compound  system  method  remark  result
Si–Ge oxidation reaction between HO$_2$⁻ and the SiH$_2$F–GeH$_3$ molecular cluster model of SiGe in aqueous solution  multistep oxidation in 1 M etchant with 3 extra explicit solvent waters  ωB97M-V/C-PCM//B3LYP-D4  this method missed its lab check; another path, with a much lower barrier, may be taken instead; ωB97M-V's barriers for Ge and SiGe are far above those from measured etch rates  Gibbs energy barrier at 25 °C (largest rise from the reactants or any minimum reached first) 37.3 kJ/mol; log10 of the Eyring rate per bond in s⁻¹ (25 °C, 1 mol/L of etchant) 6.3
the reaction SiH3F* → SiH2F* + H* on Si-terminated hexagonal MoSi2(10-11)  -  harmonic transition-state theory on rev-vdW-DF2  this method missed its lab check on barriers; the surface itself rearranges; a pose with a barely broken bond is lower; the saddle is mainly another motion than the bond's breaking  log10 of the backward rate constant in s⁻¹ (300 °C, per site at unit coverages) 3.5
amorphous indium gallium zinc oxide with an atomic ratio of In:Ga:Zn = 3:1:2  In atom (neighbours O at 2.04, 2.15, 2.16 and 2.29 Å; H at 1.85 Å; nearest metal In at 3.22 Å; 1.85 Å from the defect) at an O vacancy holding one H (charge +1; as H on metal; the missing O was bonded to 2 In, 1 Ga and 1 Zn; nearest metals In at 2.0 Å, In at 2.2 Å, Ga at 2.3 Å, Zn at 2.9 Å and Ga at 3.3 Å)  r2SCAN  such values missed their lab check, which had only other elements; a learned potential made the glass  quadrupole coupling C_Q of ¹¹⁵In 166 MHz; field-gradient asymmetry η 0.38
4-atom cluster of iridium on an α-cristobalite SiO$_2$(101) slab terminated with 4.9 single silanols nm⁻²  lowest-energy structure found, unreacted with the surface  r2SCAN+rVV10  this method missed its lab check; may include a change of the surface itself; rests on an intact structure that is metastable against reacting with the surface  binding energy per atom against isolated adatoms (positive if bound) 2.58 eV; energy to detach one atom as an isolated adatom 3.81 eV
TiCl$_4$ on hydroxylated m-HfO$_2$ (-111) with 2.3 on-top OH, 2.3 bridging OH and 2.3 co-adsorbed H$_2$O molecules per nm²  molecularly adsorbed at 0.76 per nm²  r2SCAN+rVV10  partly dissociated, with a bond stretched by over 18%; a bond of the surface opens  shortest bond from adsorbate Cl to surface Hf 2.68 Å; shortest bond from adsorbate Ti to surface O 1.69 Å; shortest hydrogen bond (O-H···Cl, from the surface's H to the acceptor) 2.19 Å; largest change in Ti-Cl bond length on adsorption 0.478 Å
amorphous Ga$_2$O$_3$ (a-Ga$_2$O$_3$)  Ga atom (bonded to 6 O; 3.82 Å from the defect) at an O vacancy holding one H (charge +1; as H on metal; the missing O was bonded to 4 Ga; nearest metals Ga at 1.8 Å, Ga at 2.1 Å, Ga at 2.2 Å, Ga at 2.3 Å and Ga at 3.4 Å)  r2SCAN  not checked against measurements; a learned potential made the glass; without the cell's charged background, about 0.2 eV higher per unit of positive charge; with the core hole its sign may differ  initial-state Ga 1s binding-energy shift (relative to its element's mean in the defect-free film) 0.49 eV; initial-state Ga 1s binding-energy shift (relative to the same atom without the defect) 0.18 eV
substitutional P on Al sites at the Al$_3$Sc(111)/TiN(111) interface (N-terminated TiN)  area per solute 0.87 nm², supercell with 1:4 surface cells, rotation angle 0°, in-plane strains in TiN of -3.4% and -3.4%  r2SCAN  this method missed its lab check; an idealized interface, with no sites tried inside the TiN; the conductor would break within itself first  Rice-Wang change in the work of separation per solute atom (negative if embrittling) (solute on the Al3Sc fracture surface) -0.93 eV; change in the work of separation per area (solute on the Al3Sc fracture surface) -0.17 J/m²
sp²-bonded a-BN  one He atom, at rest in the deepest energy well of a single cell, centered 2.76 Å from the closest atom of the undisturbed matrix, with a closest contact of 2.76 Å between He and B  r2SCAN+rVV10  the glass is a bond-switching model  harmonic wavenumber of the guest with the glass held still (highest mode) 200 cm-1; harmonic wavenumber of the guest with the glass held still (2nd highest mode) 160 cm-1; harmonic wavenumber of the guest with the glass held still (3rd highest mode) 70 cm-1